## Mg-Co-Ga compound MgCoGa2 (No. 62)
DFT (PBE) results
theoretical energy band gap: 0.00 eV

## cesium lithium zinc selenide (Cs2Li2Zn3Se5) (No. 8)
DFT (r2SCAN) results
theoretical energy band gap: 2.31 eV

## lanthanum rhenium oxide (La2ReO5) (No. 87)
hybrid DFT (HSE06) results
theoretical energy band gap: 2.13 eV

## Cs2CuBi (Cmcm)
DFT (PBE) results
theoretical energy band gap: 0.69 eV

## strontium calcium fluoride (SrCa2F6) (No. 71)
DD-RSH-CAM with spin-orbit coupling results
theoretical energy band gap: 13.22 eV

## bismuth sesquioxide (No. 167)
hybrid DFT (HSE06) results
theoretical energy band gap: 3.09 eV
experiment: Bi2O3 (phase not stated): band gap = 2.8 eV (n-type)

## Ba3InS4Br (P-43m)
hybrid DFT (HSE06) results
theoretical energy band gap: 3.94 eV

## Cs2CdGeI6 (No. 160)
hybrid DFT (HSE06) results
theoretical energy band gap: 1.31 eV

## LiSbS2 (No. 15)
hybrid DFT (HSE06) results
theoretical energy band gap: 0.17 eV

## NSe2Cl3 (No. 2)
hybrid DFT (HSE06) results
theoretical energy band gap: 1.88 eV

## LiYZrO4 (Cmc21)
DFT (r2SCAN) results
theoretical energy band gap: 3.62 eV

## hexagonal mercury monoxide
hybrid DFT (HSE06) results
theoretical energy band gap: 2.42 eV
experiment: HgO (montroydite, Pnma): band gap = 1.9 eV

## cesium lithium cadmium selenide (CsLi3Cd2Se4) (No. 44)
hybrid DFT (HSE06) results
theoretical energy band gap: 2.56 eV

## Be2B2PN5 (C2)
hybrid DFT (HSE06) results
theoretical energy band gap: 4.89 eV

## Li7Si2NO10 (Cm)
DFT (r2SCAN) results
theoretical energy band gap: 5.93 eV

## Sr2Sb (P-62m)
DFT (r2SCAN) results
theoretical energy band gap: 0.00 eV